DFT-PBEsol predicts that a (100) slab of Rh-Pt compound RhPt$_{5}$ (about 10 Å thick, with Pd for the outermost Pt) has a density of states within about 0.2 eV of the Fermi energy of 1.861 states/eV per atom. hybrid DFT (HSE06) predicts that a neutral Sc-site vacancy ($\mathrm{V_{Sc}}$) in hexagonal Sc-Ru-Rh-Ga compound Sc$_{3}$RuRh$_{2}$Ga$_{3}$ (P$\bar{6}$2m, No. 189) (27-atom cell, from the pure elements) (remark: doubtful: it includes the strain energy of another functional's geometry) has a formation enthalpy of 3.42 eV. SG4 gives trigonal cesium magnesium iron hydride Cs$_{2}$MgFeH$_{6}$ (P$\bar{3}$m1, No. 164) a bulk elastic modulus of 21 GPa. DFT-PBEsol predicts that the (1 1 0) facet of orthorhombic chromium gallium carbide Cr$_{3}$GaC (Cmcm, No. 63) (5.4 Å film) (remark: doubtful: differences from other cells or methods may come from unequal k-meshes, smearings or other settings) has a maximum atom-resolved spin moment of 1.253 μB.